Relaxed structures from a DFT study of Si on Se's site in free-standing monolayer 1T-HfSe2

They can include metastable forms and reference structures, such as a clean host or a free molecule. Learned potentials proposed many of the starting structures, and made any amorphous part.

A slab (Hf36Se71Si, charge -1, net moment 1 μB), relaxed in r2SCAN+rVV10:
108
Lattice="22.5286 0 0 -11.2643 19.5103 0 0 0 19" pbc="T T F"
Se 20.635 1.029 7.913
Se 13.135 1.075 7.944
Se 16.891 1.064 7.931
Se 11.262 4.333 7.946
Se 15.018 4.333 7.926
Se 18.781 4.331 7.888
Se 0.033 4.379 7.901
Se -1.869 7.601 7.934
Se 13.14 7.59 7.94
Se 16.901 7.588 7.93
Se 1.863 1.086 8.019
Se 5.612 1.077 7.981
Se 9.376 1.08 7.958
Se 7.505 4.336 7.96
Se 3.757 4.352 7.965
Se 1.892 7.603 7.955
Se 5.632 7.596 7.967
Se 9.384 7.59 7.953
Se -3.752 10.847 7.951
Se 0.005 10.843 7.963
Se 3.755 10.843 7.97
Se 7.505 10.841 7.97
Se 11.262 10.843 7.957
Se 15.021 10.842 7.952
Se -5.636 14.1 7.965
Se -1.88 14.092 7.965
Se 1.877 14.088 7.968
Se 5.628 14.086 7.971
Se 9.379 14.089 7.973
Se 13.139 14.098 7.97
Se -3.764 17.345 7.972
Se -0.005 17.34 7.962
Se 3.752 17.332 7.96
Se 7.503 17.322 7.96
Se 11.251 17.34 7.984
Se -7.518 17.36 7.987
Hf -1.808 3.209 9.449
Hf 7.498 0.012 9.527
Hf 11.263 0.006 9.514
Hf 15.025 0.005 9.506
Hf 18.787 -0.001 9.498
Hf 16.943 3.243 9.457
Hf 5.589 3.255 9.521
Hf 9.371 3.254 9.508
Hf 13.152 3.251 9.491
Hf -3.727 6.466 9.463
Hf 0.007 6.487 9.487
Hf 3.74 6.481 9.521
Hf 7.503 6.501 9.509
Hf 11.268 6.5 9.497
Hf 15.036 6.492 9.478
Hf -5.627 9.746 9.497
Hf -1.877 9.744 9.512
Hf 1.877 9.75 9.529
Hf 5.627 9.748 9.526
Hf 9.383 9.757 9.512
Hf 13.146 9.753 9.501
Hf -3.761 13.003 9.519
Hf -0.003 13.006 9.52
Hf 3.758 13.004 9.533
Hf 7.514 13.017 9.528
Hf 11.262 13.014 9.515
Hf 15.008 13.021 9.516
Hf -5.649 16.262 9.532
Hf -1.887 16.263 9.521
Hf 1.876 16.26 9.518
Hf 5.635 16.259 9.528
Hf 9.398 16.286 9.531
Hf 13.115 16.296 9.537
Hf 3.738 0.009 9.581
Hf -0.03 0.057 9.582
Hf 1.824 3.252 9.557
Se 15.036 2.178 11.036
Se 18.79 2.178 11.033
Se -1.87 5.39 11.034
Se 13.153 5.418 11.046
Se 16.911 5.408 11.027
Se -3.754 8.646 11.042
Se 15.024 8.659 11.049
Si 0.013 2.166 11.076
Se 3.774 2.181 11.101
Se 7.519 2.175 11.073
Se 11.274 2.175 11.056
Se 5.635 5.426 11.079
Se 9.393 5.422 11.062
Se 1.861 5.459 11.09
Se -0.008 8.669 11.064
Se 3.756 8.676 11.081
Se 7.516 8.668 11.075
Se 11.271 8.665 11.059
Se -5.633 11.909 11.063
Se -1.883 11.92 11.071
Se 1.872 11.926 11.082
Se 5.631 11.921 11.083
Se 9.391 11.917 11.077
Se 13.141 11.915 11.068
Se -7.51 15.162 11.082
Se -3.756 15.172 11.077
Se -0.004 15.176 11.075
Se 3.747 15.177 11.081
Se 7.499 15.168 11.085
Se 11.258 15.168 11.089
Se -9.383 18.409 11.112
Se -5.621 18.422 11.099
Se -1.876 18.429 11.074
Se 1.875 18.432 11.067
Se 5.623 18.432 11.065
Se 9.335 18.416 11.101

A slab (Hf36Se71Si, charge -1, net moment 1 μB), relaxed in r2SCAN+rVV10:
108
Lattice="22.5286 0 0 -11.2643 19.5103 0 0 0 19" pbc="T T F"
Se 20.621 1.044 7.911
Se 1.891 1.058 7.93
Se 5.633 1.072 7.919
Se 9.387 1.077 7.922
Se 13.139 1.076 7.924
Se 16.888 1.065 7.921
Se 3.761 4.336 7.889
Se 7.52 4.34 7.911
Se 11.267 4.338 7.92
Se 15.014 4.337 7.916
Se 18.783 4.319 7.895
Se 0.004 4.366 7.884
Se -1.881 7.588 7.924
Se 1.883 7.593 7.918
Se 5.633 7.594 7.922
Se 9.392 7.599 7.922
Se 13.146 7.597 7.926
Se 16.906 7.583 7.928
Se -3.753 10.837 7.94
Se 0 10.834 7.939
Se 3.754 10.84 7.938
Se 7.509 10.848 7.94
Se 15.024 10.846 7.941
Se 11.267 10.856 7.94
Se -5.634 14.094 7.945
Se -1.879 14.085 7.941
Se 1.876 14.084 7.943
Se 5.63 14.092 7.947
Se -3.758 17.336 7.939
Se -0.002 17.336 7.936
Se 3.753 17.334 7.942
Se 7.502 17.336 7.948
Se 9.387 14.11 7.954
Se 13.138 14.117 7.954
Se -7.512 17.343 7.95
Se 11.257 17.398 7.975
Hf 3.738 0.018 9.507
Hf 7.501 0.009 9.487
Hf 11.263 0.003 9.487
Hf 15.023 0.005 9.492
Hf 18.783 0.01 9.504
Hf -1.815 3.19 9.476
Hf 1.837 3.223 9.475
Hf 5.596 3.249 9.45
Hf 13.154 3.249 9.472
Hf 16.939 3.24 9.451
Hf 9.377 3.251 9.47
Hf 0.006 6.468 9.459
Hf 3.748 6.472 9.462
Hf 7.507 6.497 9.466
Hf 11.268 6.501 9.471
Hf 15.029 6.491 9.473
Hf 18.791 6.461 9.468
Hf -5.627 9.747 9.492
Hf -1.874 9.735 9.496
Hf 1.877 9.737 9.495
Hf 5.631 9.751 9.49
Hf 9.386 9.762 9.486
Hf 13.144 9.76 9.488
Hf -7.517 13.026 9.5
Hf -3.758 13.003 9.499
Hf -0.001 12.999 9.498
Hf 3.757 13.002 9.502
Hf 7.517 13.028 9.501
Hf 11.261 13.031 9.501
Hf -9.413 16.314 9.513
Hf -5.645 16.269 9.506
Hf -1.884 16.259 9.494
Hf 1.878 16.258 9.496
Hf 5.638 16.263 9.51
Hf 9.403 16.317 9.512
Hf -0.014 0.143 9.576
Se 3.783 2.181 11.039
Se 7.511 2.178 11.024
Se 11.264 2.174 11.03
Se 15.019 2.175 11.027
Se 18.752 2.173 11.038
Se -1.853 5.38 11.034
Se 1.871 5.41 11.035
Se 5.634 5.417 11.021
Se 9.388 5.422 11.028
Se 13.144 5.419 11.031
Se 16.903 5.408 11.026
Se -3.751 8.644 11.039
Se 0.002 8.654 11.037
Se 3.757 8.652 11.036
Se 7.514 8.665 11.037
Se 11.266 8.668 11.038
Se 15.02 8.663 11.039
Se -5.633 11.915 11.05
Se -0.003 15.17 11.049
Se -1.877 18.429 11.043
Se 1.87 18.427 11.046
Si 0.018 2.209 11.116
Se -1.879 11.914 11.05
Se 1.876 11.914 11.051
Se 5.632 11.915 11.051
Se 9.389 11.924 11.053
Se 13.141 11.925 11.051
Se -7.511 15.179 11.06
Se -3.753 15.172 11.052
Se 3.747 15.169 11.056
Se 7.506 15.174 11.062
Se 11.263 15.188 11.069
Se -5.622 18.432 11.053
Se 5.616 18.428 11.056
Se 9.358 18.44 11.081
Se -9.378 18.455 11.078

A slab (Hf36Se71Si, charge -1, net moment 3 μB), relaxed in r2SCAN+rVV10:
108
Lattice="22.5286 0 0 -11.2643 19.5103 0 0 0 19" pbc="T T F"
Se 1.874 1.07 7.937
Se 20.662 1.073 7.93
Se 0.003 4.391 7.874
Se 18.743 4.371 7.932
Se -1.889 7.618 7.95
Se 11.267 17.265 7.941
Se 5.632 1.089 7.976
Se 9.387 1.093 7.998
Se 13.142 1.093 7.991
Se 16.898 1.093 7.976
Se 7.502 4.334 8.003
Se 11.262 4.334 8.011
Se 15.021 4.336 7.998
Se 3.769 4.359 7.95
Se 1.891 7.613 7.952
Se 5.638 7.59 7.994
Se 9.384 7.577 8.003
Se 13.135 7.579 8.005
Se 16.88 7.597 7.979
Se -3.762 10.849 7.979
Se 3.763 10.847 7.984
Se 7.51 10.829 7.998
Se 11.261 10.821 7.996
Se 15.013 10.83 7.993
Se 0.001 10.855 7.976
Se -5.634 14.089 7.982
Se -1.878 14.099 7.978
Se 1.881 14.1 7.985
Se 5.636 14.089 7.98
Se 9.382 14.067 7.983
Se 13.145 14.062 7.974
Se -7.506 17.331 7.964
Se -3.754 17.346 7.985
Se 3.757 17.347 7.985
Se 7.513 17.331 7.965
Se 0.002 17.351 7.99
Hf -1.864 3.29 9.412
Hf 1.849 3.272 9.432
Hf 7.505 0 9.542
Hf 15.027 0.003 9.54
Hf 5.612 3.249 9.549
Hf 16.912 3.256 9.54
Hf -3.742 6.512 9.518
Hf -0.002 6.527 9.489
Hf 3.737 6.506 9.533
Hf -5.63 9.756 9.544
Hf -1.878 9.769 9.527
Hf 1.877 9.768 9.531
Hf -3.756 13.01 9.543
Hf 0.001 13.017 9.538
Hf 3.757 13.01 9.545
Hf 7.511 13.004 9.549
Hf 11.266 12.995 9.543
Hf 15.018 13.005 9.544
Hf 9.392 16.248 9.531
Hf 13.142 16.249 9.527
Hf -5.633 16.254 9.535
Hf -1.877 16.263 9.544
Hf 1.88 16.264 9.544
Hf 5.636 16.256 9.536
Hf -7.514 19.499 9.522
Hf 7.519 19.502 9.513
Hf 11.271 19.453 9.453
Hf 11.265 0.003 9.553
Hf 9.38 3.253 9.565
Hf 13.145 3.254 9.564
Hf 7.5 6.504 9.565
Hf 11.263 6.503 9.572
Hf 15.026 6.507 9.557
Hf 9.383 9.75 9.56
Hf 5.628 9.753 9.552
Hf 13.143 9.751 9.556
Si -0.019 2.111 11.013
Se -1.859 5.42 11.048
Se 3.68 2.176 11.059
Se 7.488 2.167 11.107
Se 11.266 2.168 11.117
Se 15.048 2.17 11.103
Se 18.854 2.182 11.05
Se 1.846 5.405 11.052
Se 5.606 5.415 11.109
Se 9.379 5.415 11.123
Se 13.15 5.418 11.126
Se 16.921 5.42 11.093
Se -3.744 8.674 11.087
Se -0.002 8.673 11.074
Se 3.743 8.671 11.094
Se 7.5 8.671 11.118
Se 11.265 8.671 11.119
Se 15.026 8.672 11.112
Se -5.627 11.924 11.107
Se -1.874 11.928 11.095
Se 1.877 11.929 11.103
Se 5.629 11.924 11.106
Se 9.387 11.921 11.115
Se 13.143 11.92 11.107
Se -7.506 15.171 11.093
Se -3.757 15.181 11.098
Se 0.003 15.182 11.099
Se 3.762 15.183 11.099
Se 7.513 15.176 11.096
Se 11.266 15.169 11.092
Se -9.382 18.411 11.07
Se -5.644 18.428 11.09
Se -1.881 18.43 11.11
Se 1.888 18.432 11.103
Se 5.652 18.435 11.092
Se 9.392 18.426 11.064

A slab (Hf36Se71Si, charge -1, net moment 1 μB), relaxed in HSE06:
108
Lattice="22.623 0 0 -11.3115 19.5921 0 0 0 19" pbc="T T F"
Se 20.727 1.041 7.918
Se 13.191 1.084 7.938
Se 16.965 1.072 7.926
Se 0.029 4.392 7.899
Se 11.309 4.355 7.947
Se 15.077 4.354 7.925
Se 18.849 4.356 7.887
Se -1.879 7.631 7.923
Se 1.897 7.63 7.942
Se 13.192 7.625 7.944
Se 16.966 7.624 7.928
Se -3.772 10.893 7.943
Se 0.004 10.888 7.944
Se 1.886 14.149 7.949
Se -0.006 17.416 7.95
Se 3.771 17.408 7.947
Se 1.874 1.086 8.005
Se 5.638 1.08 7.976
Se 9.416 1.087 7.954
Se 3.783 4.368 7.955
Se 7.542 4.354 7.958
Se 5.66 7.627 7.958
Se 9.426 7.623 7.955
Se 3.774 10.888 7.953
Se 7.543 10.886 7.964
Se 11.311 10.889 7.962
Se 15.08 10.889 7.956
Se 5.657 14.147 7.957
Se 9.424 14.146 7.97
Se -5.662 14.159 7.963
Se -1.891 14.153 7.952
Se 13.197 14.154 7.973
Se -7.547 17.43 7.986
Se -3.781 17.418 7.967
Se 7.541 17.401 7.954
Se 11.305 17.403 7.982
Hf 7.532 0.011 9.524
Hf 11.312 0.006 9.506
Hf 15.09 0.006 9.497
Hf 18.867 0.004 9.5
Hf -1.827 3.232 9.453
Hf 1.839 3.263 9.545
Hf 5.615 3.267 9.517
Hf 9.412 3.267 9.509
Hf 13.206 3.265 9.491
Hf 17.009 3.26 9.457
Hf -3.747 6.498 9.461
Hf 0.004 6.514 9.482
Hf 3.757 6.509 9.509
Hf 7.536 6.527 9.508
Hf 11.315 6.528 9.503
Hf 15.096 6.522 9.48
Hf -5.652 9.789 9.497
Hf -1.885 9.787 9.498
Hf 1.886 9.79 9.509
Hf 5.652 9.79 9.516
Hf 9.423 9.798 9.516
Hf 13.201 9.795 9.509
Hf -7.551 13.075 9.521
Hf -3.776 13.058 9.512
Hf -0.002 13.061 9.502
Hf 3.775 13.059 9.513
Hf 7.547 13.072 9.521
Hf 11.31 13.069 9.52
Hf -5.67 16.33 9.532
Hf -1.893 16.331 9.511
Hf 1.886 16.329 9.502
Hf 5.662 16.329 9.516
Hf 9.44 16.356 9.528
Hf 13.173 16.362 9.538
Hf 3.755 0.009 9.576
Hf -0.02 0.053 9.576
Se 15.096 2.185 11.034
Se 18.859 2.187 11.034
Se -1.881 5.427 11.033
Se 16.981 5.434 11.027
Se -3.767 8.688 11.038
Si 0.011 2.175 11.052
Se 3.795 2.19 11.097
Se 7.552 2.183 11.072
Se 11.322 2.181 11.056
Se 5.656 5.45 11.074
Se 9.43 5.445 11.066
Se 13.209 5.441 11.05
Se 1.872 5.479 11.079
Se -0.005 8.709 11.051
Se 3.769 8.713 11.067
Se 7.543 8.706 11.073
Se 11.317 8.702 11.067
Se 15.089 8.696 11.054
Se -5.651 11.96 11.064
Se -1.885 11.97 11.059
Se 1.881 11.976 11.063
Se 5.651 11.972 11.071
Se 9.427 11.97 11.079
Se 13.197 11.966 11.076
Se -7.537 15.226 11.086
Se -3.766 15.235 11.073
Se 0 15.238 11.061
Se 3.763 15.239 11.065
Se 7.529 15.232 11.078
Se 11.305 15.234 11.092
Se -9.415 18.483 11.113
Se -5.643 18.5 11.097
Se -1.88 18.505 11.068
Se 1.885 18.506 11.056
Se 5.645 18.508 11.058
Se 9.378 18.493 11.098

A slab (Hf36Se71Si, charge -2), relaxed in r2SCAN+rVV10:
108
Lattice="22.5286 0 0 -11.2643 19.5103 0 0 0 19" pbc="T T F"
Se 1.898 1.071 7.944
Se 5.626 1.07 7.918
Se 9.383 1.071 7.906
Se 13.145 1.071 7.908
Se 16.901 1.071 7.921
Se 20.628 1.071 7.945
Se 3.719 4.316 7.913
Se 7.501 4.325 7.891
Se 11.265 4.324 7.887
Se 15.028 4.325 7.893
Se 18.809 4.314 7.916
Se -0.001 4.36 7.945
Se -1.864 7.589 7.919
Se 1.863 7.59 7.918
Se 5.618 7.586 7.891
Se 9.382 7.585 7.872
Se 13.147 7.584 7.873
Se 16.91 7.585 7.893
Se -3.742 10.842 7.907
Se 0 10.839 7.923
Se 3.742 10.843 7.907
Se 7.5 10.845 7.888
Se 11.264 10.845 7.873
Se 15.029 10.845 7.888
Se -5.623 14.1 7.907
Se -1.876 14.092 7.919
Se 1.875 14.092 7.92
Se 5.623 14.101 7.908
Se 9.382 14.103 7.893
Se 13.146 14.104 7.893
Se -3.755 17.342 7.923
Se 0 17.34 7.92
Se 3.755 17.343 7.925
Se -7.501 17.353 7.919
Se 7.5 17.354 7.921
Se 11.263 17.382 7.916
Hf 5.558 3.248 9.446
Hf 9.364 3.25 9.444
Hf 13.162 3.249 9.446
Hf -3.716 6.441 9.449
Hf 3.718 6.443 9.447
Hf 7.491 6.492 9.424
Hf 11.265 6.497 9.421
Hf 15.039 6.493 9.427
Hf -5.619 9.737 9.445
Hf 5.62 9.739 9.445
Hf 9.381 9.759 9.422
Hf 13.148 9.76 9.421
Hf -7.518 13.027 9.445
Hf 7.518 13.027 9.446
Hf 11.264 13.03 9.427
Hf -9.422 16.322 9.448
Hf 9.419 16.322 9.449
Hf 3.715 0.022 9.503
Hf 7.489 0.012 9.483
Hf 11.264 0.008 9.472
Hf 15.04 0.011 9.485
Hf 18.813 0.023 9.506
Hf 16.966 3.249 9.45
Hf 0.002 6.46 9.503
Hf -1.878 9.731 9.483
Hf 1.878 9.732 9.482
Hf -3.762 13.003 9.472
Hf -0.001 12.998 9.476
Hf 3.761 13.003 9.472
Hf -5.654 16.271 9.483
Hf -1.886 16.262 9.476
Hf 1.883 16.263 9.478
Hf 5.652 16.271 9.484
Hf 0 0.135 9.599
Hf -1.762 3.185 9.6
Hf 1.761 3.186 9.598
Se 7.515 2.181 11.011
Se 11.264 2.18 11.005
Se 15.013 2.181 11.014
Se 5.636 5.422 11.005
Se 9.387 5.428 10.987
Se 13.14 5.429 10.988
Se 16.892 5.423 11.008
Se -3.768 8.671 11.013
Se 0 8.689 11.041
Se 3.768 8.67 11.011
Se 7.517 8.667 10.987
Se 11.264 8.671 10.976
Se 15.011 8.668 10.988
Se -5.643 11.917 11.005
Se -1.882 11.926 11.028
Se 1.881 11.926 11.028
Se 5.642 11.917 11.005
Se 9.394 11.918 10.989
Se 13.134 11.918 10.989
Se -7.517 15.163 11.012
Se -3.754 15.169 11.028
Se -0.001 15.174 11.029
Se 3.754 15.169 11.029
Se 7.518 15.163 11.013
Se 11.265 15.169 11.007
Se -5.617 18.418 11.041
Se -1.873 18.429 11.028
Se 1.871 18.429 11.029
Se 5.616 18.418 11.043
Si 0.001 2.168 11.128
Se 3.798 2.157 11.07
Se 18.731 2.157 11.072
Se -1.889 5.463 11.071
Se 1.89 5.462 11.07
Se -9.356 18.396 11.07
Se 9.356 18.395 11.072

A slab (Hf36Se71Si, charge -2, net moment 2 μB), relaxed in r2SCAN+rVV10:
108
Lattice="22.5286 0 0 -11.2643 19.5103 0 0 0 19" pbc="T T F"
Se 1.909 1.061 7.894
Se 5.64 1.072 7.901
Se 9.387 1.073 7.902
Se 13.14 1.073 7.902
Se 16.886 1.071 7.904
Se 20.615 1.06 7.893
Se 3.751 4.323 7.887
Se 7.515 4.336 7.885
Se 11.264 4.333 7.891
Se 15.014 4.335 7.888
Se 18.779 4.32 7.892
Se -0.001 4.354 7.897
Se -1.878 7.583 7.915
Se 1.876 7.584 7.911
Se 5.62 7.586 7.9
Se 9.385 7.596 7.884
Se 13.145 7.596 7.887
Se 16.909 7.584 7.902
Se -3.749 10.837 7.912
Se -0.001 10.833 7.926
Se 3.747 10.837 7.909
Se 15.026 10.85 7.907
Se 7.502 10.85 7.905
Se 11.265 10.859 7.891
Se -5.629 14.094 7.918
Se -1.875 14.084 7.922
Se 1.873 14.084 7.923
Se 5.626 14.094 7.916
Se 9.386 14.118 7.917
Se 13.141 14.119 7.917
Se -7.504 17.342 7.918
Se -3.754 17.336 7.922
Se -0.001 17.334 7.912
Se 3.751 17.337 7.922
Se 7.501 17.342 7.917
Se 11.263 17.408 7.938
Hf 5.596 3.246 9.44
Hf 13.151 3.25 9.447
Hf 16.931 3.245 9.443
Hf 9.375 3.251 9.446
Hf 7.505 6.496 9.44
Hf 11.264 6.503 9.434
Hf 15.024 6.496 9.444
Hf 9.385 9.761 9.446
Hf 13.142 9.762 9.448
Hf 3.743 0.014 9.478
Hf 7.505 0.004 9.472
Hf 11.264 0.001 9.468
Hf 15.023 0.004 9.473
Hf 18.784 0.013 9.48
Hf -0.003 0.15 9.535
Hf -1.83 3.196 9.486
Hf 1.832 3.202 9.48
Hf 0.002 6.471 9.469
Hf 3.743 6.467 9.454
Hf 18.787 6.465 9.458
Hf -5.629 9.747 9.464
Hf -1.877 9.735 9.483
Hf 1.877 9.736 9.482
Hf 5.629 9.748 9.461
Hf -7.517 13.024 9.467
Hf -3.758 13.001 9.479
Hf 0 12.995 9.482
Hf 3.757 13 9.478
Hf 7.516 13.025 9.466
Hf 11.262 13.028 9.461
Hf -9.41 16.313 9.477
Hf -5.641 16.264 9.484
Hf -1.881 16.255 9.477
Hf 1.879 16.255 9.478
Hf 5.639 16.262 9.485
Hf 9.406 16.315 9.475
Se 3.79 2.164 11.034
Se 7.517 2.174 11.007
Se 11.264 2.174 11.013
Se 15.011 2.174 11.009
Se 18.739 2.162 11.036
Se -1.869 5.394 11.034
Se 1.873 5.398 11.031
Se 5.638 5.414 11.008
Se 9.39 5.423 10.998
Se 13.137 5.423 11.001
Se 16.891 5.413 11.01
Se -3.761 8.649 11.022
Se 3.762 8.65 11.019
Se 0.001 8.658 11.039
Se 7.516 8.666 11.012
Se 11.264 8.668 10.997
Se 15.012 8.666 11.014
Se -5.64 11.915 11.025
Se -1.88 11.912 11.036
Se 1.88 11.912 11.037
Se 5.639 11.914 11.022
Se 9.389 11.923 11.016
Se 13.138 11.923 11.015
Se -7.516 15.177 11.029
Se -3.753 15.167 11.041
Se -0.001 15.167 11.033
Se 3.751 15.166 11.041
Se 7.515 15.175 11.028
Se 11.263 15.187 11.037
Se -5.622 18.426 11.033
Se -1.875 18.426 11.028
Se 1.872 18.426 11.027
Se 5.619 18.424 11.035
Se 9.378 18.449 11.049
Se -9.382 18.453 11.05
Si 0.004 2.211 11.116

A slab (Hf36Se71Si, charge +2), relaxed in HSE06:
108
Lattice="22.623 0 0 -11.3115 19.5921 0 0 0 19" pbc="T T F"
Se 0.177 4.487 7.674
Se 18.51 4.531 7.68
Se -1.925 7.726 7.846
Se 1.998 7.699 7.937
Se 3.899 4.388 7.987
Se 16.825 7.702 7.99
Se -3.835 10.949 8.014
Se 0.02 10.957 7.983
Se 17.026 1.048 8.082
Se 14.996 4.356 8.096
Se 5.698 7.608 8.124
Se 3.822 10.907 8.069
Se 15.014 10.892 8.113
Se 9.419 14.034 8.131
Se 5.674 14.129 8.108
Se 13.176 14.091 8.142
Se -5.697 14.168 8.117
Se -1.899 14.2 8.076
Se 1.9 14.184 8.081
Se 11.299 17.218 8.067
Se -3.787 17.436 8.138
Se -0.005 17.443 8.13
Se 3.779 17.42 8.102
Se 7.562 17.363 8.087
Se 1.759 1.034 8.199
Se 5.642 1.088 8.159
Se 9.419 1.102 8.184
Se 13.191 1.104 8.155
Se 20.861 1.094 8.163
Se 7.547 4.342 8.19
Se 11.299 4.343 8.203
Se 9.423 7.589 8.197
Se 13.147 7.602 8.161
Se 7.551 10.837 8.15
Se 11.293 10.833 8.175
Se -7.573 17.401 8.153
Hf -1.97 3.765 8.832
Hf 2.029 3.403 9.341
Hf 0.026 6.695 9.339
Hf -3.856 6.691 9.413
Hf 16.957 3.317 9.491
Hf -1.896 9.877 9.47
Hf 1.89 9.864 9.548
Hf 3.795 6.609 9.633
Hf 16.936 9.841 9.612
Hf -3.772 13.096 9.622
Hf -0.004 13.103 9.605
Hf 3.762 13.073 9.647
Hf 7.543 19.506 9.645
Hf 5.702 3.252 9.743
Hf 15.041 6.55 9.68
Hf 5.664 9.809 9.693
Hf 13.17 9.778 9.738
Hf 7.525 13.017 9.708
Hf 11.291 12.992 9.745
Hf 15.089 13.021 9.701
Hf 9.389 16.199 9.666
Hf 13.241 16.174 9.72
Hf -5.65 16.328 9.685
Hf -1.883 16.341 9.682
Hf 1.886 16.341 9.666
Hf 5.641 16.294 9.652
Hf 11.375 19.195 9.674
Hf -7.537 19.581 9.688
Hf -3.769 19.58 9.717
Hf 0.005 19.588 9.717
Hf 3.783 19.589 9.654
Hf 9.443 3.257 9.765
Hf 13.201 3.25 9.752
Hf 7.541 6.519 9.757
Hf 11.298 6.511 9.77
Hf 9.415 9.757 9.756
Si 21.515 1.913 10.392
Se -1.875 5.432 10.776
Se 19.188 2.247 11.019
Se 1.752 5.406 10.984
Se -0.035 8.691 11.024
Se 3.605 2.258 11.136
Se 17.077 5.438 11.073
Se -3.736 8.703 11.069
Se -1.883 11.948 11.133
Se 15.215 2.206 11.182
Se 5.578 5.454 11.248
Se 3.693 8.707 11.188
Se 15.127 8.697 11.233
Se -5.628 11.96 11.216
Se 1.858 11.962 11.168
Se 5.61 11.956 11.248
Se -3.771 15.229 11.229
Se 0.004 15.229 11.215
Se 3.771 15.236 11.221
Se 7.503 15.199 11.244
Se 9.392 18.353 11.229
Se 1.925 18.507 11.24
Se 5.685 18.505 11.214
Se 7.504 2.162 11.305
Se 11.326 2.16 11.307
Se 9.41 5.429 11.326
Se 13.238 5.441 11.29
Se 7.499 8.7 11.295
Se 11.309 8.693 11.317
Se 9.399 11.947 11.297
Se 13.211 11.944 11.285
Se -7.523 15.206 11.278
Se 11.3 15.183 11.261
Se -9.418 18.444 11.291
Se -5.691 18.506 11.264
Se -1.89 18.494 11.269

A slab (Hf36Se71Si, charge +1, net moment 1 μB), relaxed in HSE06:
108
Lattice="22.623 0 0 -11.3115 19.5921 0 0 0 19" pbc="T T F"
Se 1.941 0.994 7.878
Se 5.698 1.09 7.93
Se -0.052 4.448 7.874
Se 3.781 4.359 7.885
Se 18.659 4.476 7.852
Se -1.928 7.674 7.921
Se 1.909 7.655 7.926
Se 16.891 7.669 7.942
Se -3.792 10.902 7.942
Se 0.016 10.913 7.932
Se -5.652 14.123 7.945
Se 13.201 14.06 7.945
Se -1.864 14.163 7.939
Se 11.321 17.187 7.857
Se -7.515 17.351 7.926
Se -3.739 17.415 7.936
Se 9.45 1.097 7.968
Se 13.227 1.101 7.985
Se 17.053 1.086 8.024
Se 7.521 4.349 7.982
Se 11.289 4.354 7.995
Se 15.029 4.373 7.989
Se 5.643 7.604 7.981
Se 9.403 7.606 7.998
Se 13.158 7.617 7.994
Se 3.791 10.902 7.966
Se 7.531 10.865 7.994
Se 11.291 10.853 7.995
Se 15.05 10.867 7.963
Se 9.417 14.095 7.991
Se 1.915 14.17 7.959
Se 5.683 14.17 7.985
Se 0.032 17.431 7.961
Se 3.812 17.439 7.984
Se 7.583 17.49 8.024
Se 20.988 1.231 8.347
Hf 1.907 3.278 9.319
Hf -2.086 3.674 9.408
Hf 0.005 6.614 9.438
Hf -11.058 19.214 9.414
Hf -7.467 19.555 9.443
Hf 11.327 0.005 9.53
Hf 15.099 0.02 9.541
Hf 5.658 3.247 9.523
Hf 9.429 3.262 9.546
Hf 16.942 3.292 9.542
Hf 3.757 6.542 9.521
Hf 18.75 6.691 9.492
Hf 1.892 9.828 9.503
Hf 5.654 9.801 9.544
Hf 16.936 9.84 9.523
Hf -1.875 9.85 9.471
Hf 15.104 13.013 9.526
Hf -3.744 13.077 9.49
Hf 0.023 13.089 9.502
Hf 3.783 13.073 9.529
Hf 13.284 16.158 9.496
Hf -5.604 16.308 9.475
Hf -1.85 16.332 9.504
Hf 1.917 16.345 9.524
Hf 5.682 16.332 9.542
Hf 9.437 16.292 9.545
Hf -3.74 19.582 9.507
Hf 13.193 3.271 9.556
Hf 7.516 6.516 9.552
Hf 11.28 6.523 9.561
Hf 15.028 6.539 9.557
Hf 9.403 9.772 9.561
Hf 13.167 9.779 9.566
Hf 11.292 13.01 9.559
Hf 7.544 13.056 9.556
Hf 18.868 0.01 9.679
Si -0.452 1.917 10.45
Se 3.66 2.165 10.987
Se 1.818 5.354 10.984
Se -0.006 8.736 11.041
Se -5.634 18.484 11.045
Se 7.505 2.157 11.081
Se 11.294 2.169 11.104
Se 15.076 2.189 11.106
Se 18.852 2.303 11.089
Se 5.608 5.415 11.082
Se 9.398 5.427 11.114
Se 13.177 5.445 11.121
Se 16.96 5.497 11.076
Se -1.905 5.593 11.069
Se 3.735 8.686 11.079
Se 7.513 8.691 11.113
Se 11.291 8.696 11.124
Se 15.079 8.725 11.101
Se -3.772 8.768 11.073
Se -5.631 11.986 11.086
Se -1.871 11.991 11.056
Se 1.889 11.988 11.073
Se 5.64 11.961 11.103
Se 9.418 11.955 11.122
Se 13.21 11.96 11.102
Se -7.489 15.206 11.077
Se -3.747 15.24 11.058
Se 0.019 15.248 11.072
Se 7.547 15.227 11.107
Se 11.355 15.204 11.079
Se 3.791 15.255 11.09
Se -9.306 18.411 11.075
Se 9.533 18.439 11.093
Se -1.87 18.499 11.076
Se 1.911 18.513 11.09
Se 5.675 18.515 11.148
